Computed values

According to rVV10, SnPt2S4Se2 [P3m1] (+3% uniaxial strain along [1-100], other dimensions held) has an energy relative to the unstrained structure of 8.826 meV/atom and a uniaxial normal stress (compression negative) of 4.282 GPa.